Relaxed structures from a DFT study of the reaction N-H* + V(NMe2)4 → N-V(NMe2)3* + HNMe2 (first ligand exchange) on β-Si3N4(0001) with 6.0 NH2 and 6.0 NH per nm²

They can include metastable forms and reference structures, such as a clean host or a free molecule. Learned potentials proposed many of the starting structures, and made any amorphous part.

A slab (C8H69N73Si45V, net moment 1 μB), relaxed in r2SCAN+rVV10 with the first 60 atoms held:
196
Lattice="13.1581 0 0 -6.5791 11.3953 0 0 0 30" pbc="T T F"
H 10.907 0.976 6
H 6.859 1.361 6
H 1.971 1.461 6
H 4.328 4.775 6
H 0.28 5.159 6
H 8.55 5.26 6
H -2.251 8.573 6
H 6.859 8.958 6
H 1.971 9.058 6
H 4.546 1.866 6.36
H -0.657 2.727 6.36
H 9.269 3.005 6.359
H -2.033 5.664 6.36
H 5.922 6.525 6.36
H 2.689 6.803 6.359
H 4.546 9.463 6.36
H -0.657 10.323 6.36
H -3.89 10.602 6.359
N 8.772 0 7.197
Si 10.487 0.212 7.197
Si 7.731 1.379 7.197
Si 1.52 2.207 7.197
N -0.203 2.392 7.197
N 4.609 2.426 7.197
N 8.752 2.779 7.197
N 2.193 3.798 7.197
Si 3.908 4.011 7.197
Si 1.152 5.177 7.197
Si 8.099 6.006 7.197
N -1.97 6.225 7.197
N 6.376 6.191 7.197
N 2.173 6.577 7.197
N -4.386 7.597 7.197
Si -2.672 7.809 7.197
Si 7.731 8.975 7.197
Si 1.52 9.804 7.197
N -0.203 9.989 7.197
N 4.609 10.023 7.197
N -4.406 10.375 7.197
N 4.386 0 8.649
N 10.985 1.02 8.649
N 1.97 1.372 8.649
N 6.783 1.406 8.649
Si 5.059 1.591 8.649
Si -1.152 2.42 8.649
Si 9.251 3.586 8.649
N -2.193 3.799 8.649
N 4.406 4.818 8.649
N 0.203 5.205 8.649
N 8.549 5.171 8.649
Si -1.52 5.389 8.649
Si 5.427 6.218 8.649
Si 2.672 7.384 8.649
N 4.386 7.597 8.649
N -2.173 8.617 8.649
N 1.97 8.969 8.649
N 6.782 9.003 8.649
Si 5.059 9.188 8.649
Si -1.152 10.017 8.649
Si -3.908 11.183 8.649
N 8.772 0 10.128
Si 10.493 0.2 10.102
Si 7.739 1.39 10.101
Si 1.506 2.208 10.102
N -0.219 2.391 10.095
N 4.617 2.413 10.095
N 8.76 2.793 10.094
N 2.193 3.798 10.133
Si 3.914 3.999 10.102
Si 1.159 5.189 10.102
Si 8.085 6.006 10.102
N -1.962 6.211 10.095
N 6.36 6.191 10.095
N 2.181 6.59 10.094
N -4.386 7.597 10.131
Si -2.665 7.797 10.102
Si 7.738 8.987 10.102
Si 1.506 9.805 10.101
N -0.219 9.989 10.094
N 4.618 10.01 10.094
N -4.397 10.389 10.095
N 10.99 1.001 11.556
N 1.955 1.376 11.556
N 6.796 1.42 11.554
Si 5.077 1.588 11.557
Si -1.164 2.404 11.558
Si 9.246 3.601 11.556
N 4.411 4.802 11.556
N 0.215 5.215 11.556
N 8.531 5.175 11.557
Si -1.505 5.383 11.556
Si 5.414 6.209 11.556
Si 2.665 7.402 11.555
N -2.167 8.599 11.557
N 1.95 8.973 11.552
N 6.795 9.017 11.557
Si 5.075 9.187 11.557
Si -1.161 10.005 11.557
Si -3.909 11.198 11.556
N 4.388 0 11.651
N -2.193 3.796 11.651
N 4.385 7.599 11.65
N -0.154 2.415 12.937
N 4.567 2.456 12.939
N 8.75 2.727 12.939
N -2.018 6.248 12.939
N 6.42 6.222 12.938
N 2.174 6.517 12.933
N -0.156 10.013 12.94
N 4.568 10.053 12.94
N -4.401 10.321 12.938
Si 10.477 0.23 13.025
Si 7.725 1.361 13.016
Si 1.54 2.206 13.019
Si 3.898 4.026 13.019
Si 1.144 5.157 13.018
Si 8.115 6.009 13.017
Si -2.682 7.822 13.018
Si 7.725 8.96 13.018
Si 1.541 9.806 13.019
N 8.772 0 13.173
N 2.194 3.796 13.187
N -4.386 7.597 13.185
H 4.16 1.822 13.625
H 9.514 2.672 13.614
H -0.501 3.08 13.627
H -2.435 5.615 13.621
H 2.929 6.477 13.617
H 6.083 6.904 13.618
H 4.139 9.419 13.614
H -3.645 10.276 13.62
H -0.491 10.698 13.617
N 10.9 1.128 14.428
N 6.729 1.285 14.425
N 2.102 1.374 14.43
N 4.336 4.93 14.429
N 0.146 5.093 14.431
N 8.668 5.171 14.426
N -2.235 8.722 14.427
N 6.722 8.897 14.427
N 2.108 8.966 14.407
H 8.35 4.218 14.539
H 1.803 8.014 14.544
H -1.25 8.922 14.54
H 6.055 9.647 14.542
H 1.782 0.424 14.558
H 11.872 1.332 14.602
H 6.084 2.045 14.59
H 5.316 5.141 14.556
H -0.519 5.843 14.561
H 10.368 0.944 15.275
H 7.226 1.016 15.265
H 2.014 1.91 15.282
H 3.914 4.595 15.284
H 0.651 4.894 15.284
H 8.576 5.695 15.286
H -2.643 8.377 15.285
H 7.224 8.711 15.285
H 2.19 9.481 15.276
H 4.269 8.629 16.138
H -1.008 11.015 16.119
H 0.252 9.78 16.239
H 9.506 3.167 16.261
H 4.625 10.312 16.516
H 7.929 2.473 16.67
C -0.395 10.437 16.821
H 2.175 7.627 16.945
C 4.234 9.382 16.937
H 11.551 2.018 16.978
C 8.948 2.613 17.03
N 9.582 1.337 17.289
N 2.873 9.566 17.404
H -1.078 9.815 17.421
H 5.679 1.568 17.663
H 4.909 9.043 17.74
N 0.39 11.301 17.681
C 10.942 1.535 17.756
C 2.263 8.314 17.8
H 8.911 3.251 17.929
H 11.428 0.58 17.983
V 2.198 11.187 18.067
H 1.261 8.484 18.2
C 6.144 0.873 18.375
H 2.855 7.802 18.573
H 10.993 2.167 18.656
H 5.33 0.387 18.934
H 6.742 1.457 19.078
N 2.276 11.089 19.938
H 10.935 0.017 20.027
H 0.266 10.558 20.237
C 3.526 11.115 20.668
C 1.197 10.64 20.794
H 3.765 10.13 21.095
H 1.417 9.654 21.232
H 10.063 0.434 21.504
H 1.038 11.334 21.632

A slab (C8H69N73Si45V, net moment 1 μB), relaxed in r2SCAN+rVV10 with the first 60 atoms held:
196
Lattice="13.1581 0 0 -6.5791 11.3953 0 0 0 30" pbc="T T F"
H 10.907 0.976 6
H 6.859 1.361 6
H 1.971 1.461 6
H 4.328 4.775 6
H 0.28 5.159 6
H 8.55 5.26 6
H -2.251 8.573 6
H 6.859 8.958 6
H 1.971 9.058 6
H 4.546 1.866 6.36
H -0.657 2.727 6.36
H 9.269 3.005 6.359
H -2.033 5.664 6.36
H 5.922 6.525 6.36
H 2.689 6.803 6.359
H 4.546 9.463 6.36
H -0.657 10.323 6.36
H -3.89 10.602 6.359
N 8.772 0 7.197
Si 10.487 0.212 7.197
Si 7.731 1.379 7.197
Si 1.52 2.207 7.197
N -0.203 2.392 7.197
N 4.609 2.426 7.197
N 8.752 2.779 7.197
N 2.193 3.798 7.197
Si 3.908 4.011 7.197
Si 1.152 5.177 7.197
Si 8.099 6.006 7.197
N -1.97 6.225 7.197
N 6.376 6.191 7.197
N 2.173 6.577 7.197
N -4.386 7.597 7.197
Si -2.672 7.809 7.197
Si 7.731 8.975 7.197
Si 1.52 9.804 7.197
N -0.203 9.989 7.197
N 4.609 10.023 7.197
N -4.406 10.375 7.197
N 4.386 0 8.649
N 10.985 1.02 8.649
N 1.97 1.372 8.649
N 6.783 1.406 8.649
Si 5.059 1.591 8.649
Si -1.152 2.42 8.649
Si 9.251 3.586 8.649
N -2.193 3.799 8.649
N 4.406 4.818 8.649
N 0.203 5.205 8.649
N 8.549 5.171 8.649
Si -1.52 5.389 8.649
Si 5.427 6.218 8.649
Si 2.672 7.384 8.649
N 4.386 7.597 8.649
N -2.173 8.617 8.649
N 1.97 8.969 8.649
N 6.782 9.003 8.649
Si 5.059 9.188 8.649
Si -1.152 10.017 8.649
Si -3.908 11.183 8.649
N 8.772 -0.001 10.131
Si 10.493 0.2 10.101
Si 7.738 1.39 10.102
Si 1.506 2.208 10.102
N -0.218 2.392 10.094
N 4.617 2.413 10.095
N 8.76 2.792 10.095
N 2.193 3.799 10.132
Si 3.914 3.998 10.102
Si 1.159 5.189 10.101
Si 8.085 6.007 10.102
N -1.962 6.212 10.095
N 6.36 6.19 10.095
N 2.181 6.59 10.094
N -4.386 7.597 10.132
Si -2.665 7.798 10.102
Si 7.738 8.987 10.102
Si 1.506 9.804 10.102
N -0.219 9.988 10.095
N 4.617 10.009 10.095
N -4.398 10.389 10.095
N 4.386 0 11.649
N 10.99 1.004 11.553
N 1.954 1.376 11.555
N 6.796 1.422 11.557
Si 5.076 1.587 11.557
Si -1.163 2.409 11.554
Si 9.246 3.602 11.556
N -2.193 3.799 11.648
N 4.412 4.8 11.556
N 0.215 5.219 11.556
N 8.53 5.175 11.557
Si -1.505 5.386 11.556
Si 5.416 6.207 11.556
Si 2.667 7.399 11.555
N 4.386 7.597 11.649
N -2.167 8.599 11.557
N 1.951 8.972 11.557
N 6.794 9.016 11.556
Si 5.074 9.185 11.557
Si -1.162 10.006 11.557
Si -3.911 11.198 11.556
N -0.155 2.422 12.934
N 4.566 2.451 12.94
N 8.753 2.73 12.94
N -2.021 6.249 12.938
N 6.419 6.217 12.939
N 2.183 6.513 12.936
N -0.156 10.026 12.94
N 4.561 10.051 12.938
N -4.405 10.321 12.938
Si 10.478 0.231 13.017
Si 7.725 1.368 13.021
Si 1.538 2.207 13.019
Si 3.899 4.023 13.019
Si 1.145 5.155 13.017
Si 8.114 6.006 13.02
Si -2.686 7.823 13.017
Si 7.722 8.96 13.019
Si 1.541 9.812 13.019
N 8.773 0.006 13.183
N 2.196 3.795 13.184
N 8.769 7.596 13.183
H 4.15 1.818 13.623
H 9.512 2.681 13.62
H -0.494 3.098 13.618
H -2.444 5.616 13.617
H 2.952 6.447 13.604
H 6.081 6.897 13.62
H 4.135 9.424 13.621
H -3.65 10.276 13.621
H -0.49 10.719 13.61
N 10.923 1.141 14.415
N 6.727 1.294 14.432
N 2.097 1.374 14.428
N 4.335 4.929 14.428
N 0.139 5.083 14.421
N 8.674 5.178 14.43
H 1.845 7.981 14.434
N -2.24 8.728 14.42
N 6.721 8.888 14.427
N 2.105 8.958 14.406
H 11.905 1.343 14.54
H -0.54 5.821 14.542
H -1.259 8.946 14.522
H 1.783 0.424 14.561
H 6.062 2.04 14.575
H 8.367 4.225 14.563
H 5.314 5.135 14.565
H 6.049 9.63 14.563
H 10.504 0.806 15.271
H 7.227 1.072 15.283
H 2.029 1.91 15.282
H 3.9 4.606 15.281
H 0.635 4.893 15.281
H 8.602 5.713 15.284
H -2.634 8.388 15.287
H 7.218 8.676 15.281
H 1.923 9.393 15.305
H 0.25 7.667 15.962
H -0.295 10.123 16.141
H 3.523 8.085 16.345
H 2.538 11.244 16.719
H 5.149 8.455 16.933
H 4.536 6.8 17.022
C 0.531 7.677 17.024
C 4.247 7.856 17.128
H 1.347 6.963 17.163
C -0.1 9.985 17.215
H 10.61 0.544 17.389
N 0.944 9.004 17.44
C 9.536 0.384 17.577
H 9.067 1.379 17.619
H -0.341 7.322 17.595
H 0.19 10.952 17.63
H -1.052 9.687 17.68
N 3.703 8.115 18.446
V 2.242 9.231 18.772
N 2.733 11.035 18.795
H 5.594 8.415 19.352
H 4.952 6.771 19.485
C 4.669 7.834 19.487
H 11.004 0.425 19.801
C 9.921 0.285 19.938
H 9.486 1.281 20.108
H 2.103 6.792 20.368
N 1.537 8.808 20.447
H 4.259 8.073 20.47
H 0.701 10.708 20.738
H 3.188 11.085 20.839
H 0.437 7.059 20.917
C 1.463 7.454 20.953
H -0.386 9.365 21.139
C 0.659 9.706 21.167
H 1.79 7.408 22.003
H 0.948 9.776 22.227

A slab (C8H69N73Si45V, net moment 1 μB), relaxed in r2SCAN+rVV10 with the first 60 atoms held:
196
Lattice="13.1581 0 0 -6.5791 11.3953 0 0 0 30" pbc="T T F"
H 10.907 0.976 6
H 6.859 1.361 6
H 1.971 1.461 6
H 4.328 4.775 6
H 0.28 5.159 6
H 8.55 5.26 6
H -2.251 8.573 6
H 6.859 8.958 6
H 1.971 9.058 6
H 4.546 1.866 6.36
H -0.657 2.727 6.36
H 9.269 3.005 6.359
H -2.033 5.664 6.36
H 5.922 6.525 6.36
H 2.689 6.803 6.359
H 4.546 9.463 6.36
H -0.657 10.323 6.36
H -3.89 10.602 6.359
N 8.772 0 7.197
Si 10.487 0.212 7.197
Si 7.731 1.379 7.197
Si 1.52 2.207 7.197
N -0.203 2.392 7.197
N 4.609 2.426 7.197
N 8.752 2.779 7.197
N 2.193 3.798 7.197
Si 3.908 4.011 7.197
Si 1.152 5.177 7.197
Si 8.099 6.006 7.197
N -1.97 6.225 7.197
N 6.376 6.191 7.197
N 2.173 6.577 7.197
N -4.386 7.597 7.197
Si -2.672 7.809 7.197
Si 7.731 8.975 7.197
Si 1.52 9.804 7.197
N -0.203 9.989 7.197
N 4.609 10.023 7.197
N -4.406 10.375 7.197
N 4.386 0 8.649
N 10.985 1.02 8.649
N 1.97 1.372 8.649
N 6.783 1.406 8.649
Si 5.059 1.591 8.649
Si -1.152 2.42 8.649
Si 9.251 3.586 8.649
N -2.193 3.799 8.649
N 4.406 4.818 8.649
N 0.203 5.205 8.649
N 8.549 5.171 8.649
Si -1.52 5.389 8.649
Si 5.427 6.218 8.649
Si 2.672 7.384 8.649
N 4.386 7.597 8.649
N -2.173 8.617 8.649
N 1.97 8.969 8.649
N 6.782 9.003 8.649
Si 5.059 9.188 8.649
Si -1.152 10.017 8.649
Si -3.908 11.183 8.649
N 8.772 0 10.132
Si 10.493 0.2 10.103
Si 7.738 1.39 10.101
Si 1.505 2.207 10.102
N -0.219 2.39 10.096
N 4.617 2.413 10.094
N 8.76 2.792 10.094
N 2.193 3.798 10.132
Si 3.914 3.999 10.102
Si 1.159 5.188 10.102
Si 8.085 6.006 10.102
N -1.962 6.211 10.095
N 6.36 6.19 10.095
N 2.181 6.59 10.094
N -4.385 7.597 10.132
Si -2.664 7.797 10.102
Si 7.739 8.987 10.101
Si 1.505 9.804 10.101
N -0.22 9.989 10.095
N 4.617 10.01 10.094
N -4.398 10.388 10.094
N 4.387 0 11.649
N 10.988 1.001 11.559
N 1.95 1.375 11.557
N 6.795 1.422 11.555
Si 5.074 1.587 11.554
Si -1.164 2.405 11.557
Si 9.25 3.601 11.554
N -2.191 3.798 11.646
N 4.411 4.8 11.557
N 0.215 5.216 11.556
N 8.531 5.173 11.557
Si -1.503 5.384 11.555
Si 5.415 6.207 11.556
Si 2.666 7.4 11.555
N 4.385 7.597 11.648
N -2.166 8.598 11.558
N 1.949 8.972 11.554
N 6.796 9.016 11.555
Si 5.075 9.184 11.556
Si -1.162 10.005 11.559
Si -3.911 11.198 11.556
N -0.162 2.413 12.942
N 4.552 2.45 12.934
N 8.766 2.72 12.935
N -2.017 6.247 12.938
N 6.421 6.22 12.938
N 2.176 6.515 12.932
N -0.157 10.018 12.943
N 4.562 10.047 12.938
N -4.4 10.319 12.937
Si 10.474 0.224 13.022
Si 7.726 1.366 13.016
Si 1.533 2.205 13.022
Si 3.892 4.025 13.018
Si 1.142 5.158 13.019
Si 8.116 6.005 13.02
Si -2.68 7.821 13.02
Si 7.728 8.958 13.015
Si 1.539 9.803 13.02
N 2.189 3.795 13.186
N -4.385 7.594 13.184
N 2.19 11.394 13.186
H 4.131 1.817 13.613
H 9.522 2.674 13.617
H -0.505 3.083 13.629
H -2.43 5.614 13.622
H 2.931 6.475 13.616
H 6.083 6.898 13.62
H 4.136 9.411 13.613
H -3.645 10.275 13.62
H -0.493 10.698 13.625
N 10.903 1.107 14.445
N 6.714 1.337 14.417
N 2.095 1.373 14.43
N 4.337 4.926 14.427
N 0.143 5.094 14.43
N 8.67 5.168 14.429
N -2.238 8.723 14.428
N 6.725 8.895 14.421
N 2.12 8.954 14.403
H 6.036 2.085 14.481
H 8.356 4.214 14.547
H 1.802 8.005 14.542
H -1.258 8.937 14.548
H 6.057 9.644 14.536
H 1.783 0.421 14.563
H 11.885 1.297 14.591
H 5.319 5.129 14.553
H -0.521 5.844 14.563
H 10.461 0.756 15.288
H 7.23 1.246 15.281
H 2.03 1.908 15.284
H 3.916 4.593 15.284
H 0.644 4.888 15.283
H 8.58 5.694 15.288
H -2.65 8.387 15.288
H 7.226 8.714 15.28
H 2.122 9.476 15.268
H 4.186 8.208 16.186
H 4.563 9.93 16.333
H 0.926 10.914 16.314
H -0.01 9.432 16.537
H 9.241 2.386 16.641
C 4.56 8.98 16.872
H 11.585 1.651 17.016
C 0.252 10.396 16.999
H 5.603 8.72 17.115
H -0.673 10.988 17.065
H 7.946 1.559 17.541
C 8.997 1.853 17.573
N 9.845 0.686 17.735
C 11.24 1.068 17.88
H 11.874 0.182 17.965
N 3.771 9.085 18.079
H 3.246 7.037 18.155
N 0.874 10.228 18.292
H 9.122 2.57 18.398
V 2.695 10.516 18.607
H 11.398 1.69 18.774
C 3.691 7.823 18.783
H -0.184 8.458 18.774
H 4.689 7.471 19.086
C 0.038 9.454 19.186
H -0.926 9.956 19.355
H 3.084 7.924 19.686
H 0.527 9.322 20.152
N 2.892 10.722 20.451
H 4.779 9.822 20.559
H 7.664 0.368 20.655
C 8.553 0.121 21.239
C 4.103 10.41 21.18
H 4.633 11.319 21.502
H 9.013 1.061 21.576
H 3.877 9.831 22.088
H 1.651 10.973 22.14

A slab (C8H69N73Si45V, net moment 1 μB), relaxed in r2SCAN+rVV10 with the first 60 atoms held:
196
Lattice="13.1581 0 0 -6.5791 11.3953 0 0 0 30" pbc="T T F"
H 10.907 0.976 6
H 6.859 1.361 6
H 1.971 1.461 6
H 4.328 4.775 6
H 0.28 5.159 6
H 8.55 5.26 6
H -2.251 8.573 6
H 6.859 8.958 6
H 1.971 9.058 6
H 4.546 1.866 6.36
H -0.657 2.727 6.36
H 9.268 3.005 6.359
H -2.033 5.664 6.36
H 5.922 6.525 6.36
H 2.69 6.803 6.359
H 4.546 9.463 6.36
H -0.657 10.323 6.36
H -3.89 10.602 6.359
N 8.772 0 7.197
Si 10.487 0.212 7.197
Si 7.731 1.378 7.197
Si 1.52 2.207 7.197
N -0.203 2.392 7.197
N 4.609 2.426 7.197
N 8.752 2.779 7.197
N 2.193 3.798 7.197
Si 3.908 4.011 7.197
Si 1.152 5.177 7.197
Si 8.099 6.006 7.197
N -1.97 6.225 7.197
N 6.376 6.19 7.197
N 2.173 6.577 7.197
N -4.386 7.597 7.197
Si -2.672 7.809 7.197
Si 7.731 8.975 7.197
Si 1.52 9.804 7.197
N -0.203 9.989 7.197
N 4.609 10.023 7.197
N -4.406 10.375 7.197
N 4.386 0 8.649
N 10.985 1.02 8.649
N 1.97 1.372 8.649
N 6.782 1.406 8.649
Si 5.059 1.591 8.649
Si -1.152 2.42 8.649
Si 9.251 3.586 8.649
N -2.193 3.798 8.649
N 4.406 4.818 8.649
N 0.203 5.205 8.649
N 8.549 5.171 8.649
Si -1.52 5.39 8.649
Si 5.427 6.218 8.649
Si 2.672 7.384 8.649
N 4.386 7.597 8.649
N -2.173 8.617 8.649
N 1.97 8.969 8.649
N 6.782 9.003 8.649
Si 5.059 9.188 8.649
Si -1.152 10.017 8.649
Si -3.908 11.183 8.649
N 8.772 0 10.133
Si 10.493 0.2 10.102
Si 7.737 1.391 10.102
Si 1.506 2.208 10.101
N -0.219 2.391 10.095
N 4.616 2.413 10.094
N 8.76 2.792 10.095
N 2.193 3.798 10.131
Si 3.914 3.999 10.102
Si 1.159 5.189 10.102
Si 8.085 6.006 10.102
N -1.962 6.212 10.095
N 6.36 6.191 10.095
N 2.182 6.59 10.096
N -4.387 7.597 10.133
Si -2.666 7.797 10.102
Si 7.737 8.988 10.103
Si 1.506 9.805 10.102
N -0.219 9.988 10.095
N 4.617 10.01 10.095
N -4.399 10.389 10.095
N 4.385 0 11.649
N 10.99 1.003 11.556
N 1.952 1.375 11.555
N 6.793 1.418 11.555
Si 5.074 1.587 11.556
Si -1.162 2.408 11.558
Si 9.247 3.601 11.556
N 4.411 4.802 11.555
N 0.216 5.219 11.556
N 8.534 5.175 11.555
Si -1.504 5.386 11.556
Si 5.418 6.206 11.558
Si 2.667 7.4 11.558
N -2.169 8.599 11.556
N 1.951 8.973 11.556
N 6.795 9.019 11.558
Si 5.074 9.185 11.557
Si -1.165 10.005 11.556
Si -3.913 11.197 11.557
N -2.192 3.798 11.65
N 4.387 7.597 11.653
N -0.156 2.418 12.941
N 4.562 2.453 12.937
N 8.751 2.724 12.936
N 6.425 6.214 12.94
N -2.014 6.251 12.939
N 2.173 6.526 12.941
N -0.161 10.016 12.938
N 4.55 10.05 12.937
N -4.402 10.319 12.942
Si 10.47 0.231 13.017
Si 7.719 1.364 13.019
Si 1.541 2.211 13.017
Si 3.897 4.025 13.017
Si 1.143 5.163 13.02
Si 8.122 6.005 13.019
Si -2.679 7.823 13.02
Si 7.723 8.957 13.023
Si 1.532 9.806 13.018
N 8.767 0 13.182
N 2.192 3.802 13.179
N -4.384 7.596 13.187
H 4.143 1.822 13.619
H 9.505 2.68 13.621
H -0.492 3.101 13.619
H -2.433 5.618 13.619
H 2.931 6.476 13.621
H 6.094 6.909 13.61
H 4.112 9.418 13.607
H -3.637 10.265 13.614
H -0.501 10.693 13.621
N 10.907 1.136 14.423
N 6.719 1.294 14.428
N 2.12 1.382 14.417
N 4.335 4.928 14.424
N 0.144 5.087 14.428
N 8.697 5.172 14.42
N -2.24 8.724 14.429
N 6.698 8.887 14.407
N 2.094 8.977 14.427
H 1.824 0.424 14.537
H 11.886 1.35 14.548
H 5.995 9.609 14.488
H 6.052 2.04 14.563
H 8.381 4.224 14.566
H 5.314 5.134 14.557
H -0.524 5.832 14.567
H 1.784 8.025 14.564
H -1.261 8.926 14.568
H 10.494 0.797 15.281
H 7.217 1.083 15.282
H 2.033 1.902 15.279
H 3.904 4.609 15.28
H 0.638 4.867 15.281
H 8.662 5.711 15.272
H -2.68 8.407 15.282
H 7.132 8.703 15.301
H 2.029 9.515 15.28
H 4.578 7.838 15.678
H 6.562 6.478 15.923
H -6.513 11.302 15.921
H -4.379 10.071 16.081
C 4.42 7.789 16.763
C 6.377 6.426 17.005
H 3.72 6.96 16.951
C -6.513 11.368 17.018
H 3.94 8.716 17.084
H 5.8 5.505 17.187
C -4.452 10.153 17.176
H 0.548 0.928 17.283
H 12.187 0.013 17.356
H 7.337 6.327 17.517
N 5.665 7.591 17.481
H -3.874 11.046 17.462
H -3.965 9.281 17.617
N -5.823 10.251 17.629
V 6.416 8.913 18.564
H 3.798 8.036 19.518
N 5.028 9.733 19.507
N 7.627 8.082 19.718
H 12.666 0.121 19.814
H 6.55 6.286 19.818
H 2.951 9.563 19.829
H 10.908 0.266 19.999
C 3.882 9.006 20.011
H -4.357 9.799 19.984
C 5.194 11.005 20.177
H 8.251 6.153 20.303
C 7.361 6.8 20.336
H -3.549 8.28 20.412
C -4.508 8.817 20.434
H 3.949 8.836 21.096
H 5.288 10.885 21.267
H 7.078 6.907 21.393
H -4.774 8.961 21.491

A slab (C6H62N72Si45V, net moment 1 μB), relaxed in r2SCAN+rVV10 with the first 60 atoms held:
186
Lattice="13.1581 0 0 -6.5791 11.3953 0 0 0 30" pbc="T T F"
H 10.907 0.976 6
H 6.859 1.361 6
H 1.971 1.461 6
H 4.328 4.775 6
H 0.28 5.159 6
H 8.55 5.26 6
H -2.251 8.573 6
H 6.859 8.958 6
H 1.971 9.058 6
H 4.546 1.866 6.36
H -0.657 2.727 6.36
H 9.269 3.005 6.359
H -2.033 5.664 6.36
H 5.922 6.525 6.36
H 2.689 6.803 6.359
H 4.546 9.463 6.36
H -0.657 10.323 6.36
H -3.89 10.602 6.359
N 8.772 0 7.197
Si 10.487 0.212 7.197
Si 7.731 1.379 7.197
Si 1.52 2.207 7.197
N -0.203 2.392 7.197
N 4.609 2.426 7.197
N 8.752 2.779 7.197
N 2.193 3.798 7.197
Si 3.908 4.011 7.197
Si 1.152 5.177 7.197
Si 8.099 6.006 7.197
N -1.97 6.225 7.197
N 6.376 6.191 7.197
N 2.173 6.577 7.197
N -4.386 7.597 7.197
Si -2.672 7.809 7.197
Si 7.731 8.975 7.197
Si 1.52 9.804 7.197
N -0.203 9.989 7.197
N 4.609 10.023 7.197
N -4.406 10.375 7.197
N 4.386 0 8.649
N 10.985 1.02 8.649
N 1.97 1.372 8.649
N 6.783 1.406 8.649
Si 5.059 1.591 8.649
Si -1.152 2.42 8.649
Si 9.251 3.586 8.649
N -2.193 3.799 8.649
N 4.406 4.818 8.649
N 0.203 5.205 8.649
N 8.549 5.171 8.649
Si -1.52 5.389 8.649
Si 5.427 6.218 8.649
Si 2.672 7.384 8.649
N 4.386 7.597 8.649
N -2.173 8.617 8.649
N 1.97 8.969 8.649
N 6.782 9.003 8.649
Si 5.059 9.188 8.649
Si -1.152 10.017 8.649
Si -3.908 11.183 8.649
Si 10.492 0.2 10.102
Si 7.74 1.388 10.1
Si 1.504 2.209 10.101
N -0.221 2.392 10.096
N 4.615 2.414 10.09
N 8.763 2.791 10.094
N 2.191 3.8 10.131
Si 3.912 3.998 10.099
Si 1.158 5.191 10.104
Si 8.085 6.005 10.102
N -1.961 6.21 10.096
N 6.36 6.19 10.095
N 2.18 6.594 10.098
N -4.386 7.596 10.13
Si -2.664 7.796 10.099
Si 7.738 8.986 10.099
Si 1.507 9.8 10.115
N -0.217 9.986 10.094
N 4.615 10.008 10.095
N -4.4 10.388 10.09
N 2.193 11.392 10.132
N 6.795 1.422 11.55
Si 5.076 1.582 11.546
N -2.166 8.599 11.55
Si -3.91 11.201 11.547
N 10.989 0.999 11.559
N 1.949 1.376 11.553
Si -1.165 2.406 11.559
Si 9.248 3.599 11.557
N 4.412 4.797 11.554
N 0.217 5.222 11.562
N 8.528 5.172 11.557
Si -1.504 5.387 11.56
Si 5.414 6.205 11.555
Si 2.664 7.403 11.562
N 4.384 7.595 11.65
N 1.941 8.971 11.582
N 6.792 9.017 11.551
Si 5.072 9.181 11.555
Si -1.161 10.006 11.554
N -2.193 11.394 11.635
N -2.192 3.8 11.652
N -0.16 2.414 12.942
N 4.549 2.438 12.924
N 8.759 2.718 12.936
N 6.418 6.221 12.939
N -2.018 6.256 12.943
N 2.195 6.504 12.944
N -0.167 10.036 12.942
N 4.554 10.043 12.939
N -4.399 10.325 12.925
Si 10.469 0.224 13.022
Si 7.722 1.359 13.014
Si 1.534 2.201 13.02
Si 3.894 4.01 13.006
Si 1.146 5.153 13.025
Si 8.113 6.006 13.018
Si -2.69 7.829 13.008
Si 7.731 8.966 13.004
Si 1.526 9.803 13.07
N 2.191 3.79 13.185
N 8.766 7.595 13.174
N 2.188 11.393 13.186
H 4.129 1.803 13.603
H 9.513 2.668 13.622
H -0.504 3.079 13.634
H -2.443 5.624 13.621
H 2.961 6.439 13.615
H 6.077 6.896 13.622
H 4.168 9.408 13.635
H -3.638 10.265 13.602
H -0.502 10.729 13.611
H 1.747 7.937 14.304
N 10.907 1.103 14.444
N 6.702 1.312 14.406
N 2.103 1.37 14.424
N 4.369 4.89 14.419
N 0.147 5.098 14.435
N 8.674 5.175 14.425
N -2.276 8.77 14.393
N 6.744 8.937 14.422
H 6.031 2.062 14.501
H 5.362 5.066 14.503
H -0.53 5.838 14.549
N 1.941 8.927 14.5
H -1.311 9.047 14.496
H 6.118 9.724 14.536
H 1.804 0.415 14.56
H 11.89 1.296 14.58
H 8.375 4.219 14.554
H 10.499 0.667 15.263
H 7.209 1.16 15.266
H 2.05 1.906 15.279
H 3.999 4.496 15.273
H 0.651 4.922 15.294
H 8.609 5.705 15.283
H -2.674 8.453 15.265
H 7.266 8.76 15.27
H 4.991 6.751 16.039
H -0.455 8.016 16.05
H 5.042 8.499 16.112
V 2.238 9.077 16.375
C 4.726 7.615 16.662
H 8.891 1.337 16.767
H 2.975 5.572 16.82
H 7.575 0.14 16.904
N 3.308 7.655 16.921
N 2.921 10.711 16.984
C -0.464 8.232 17.118
C 8.576 0.4 17.253
H 11.221 0.492 17.328
H -1.322 8.89 17.332
H 4.895 10.137 17.422
C 2.832 6.421 17.505
N 0.786 8.826 17.522
H 5.306 7.555 17.597
C 4.19 10.936 17.643
H 1.771 6.488 17.742
H -0.645 7.284 17.65
H 8.508 0.601 18.333
H 3.381 6.186 18.429
H 4.065 10.992 18.736
C 0.898 8.95 18.957
H 1.861 9.383 19.228
H 0.103 9.591 19.365
H 0.811 7.973 19.456
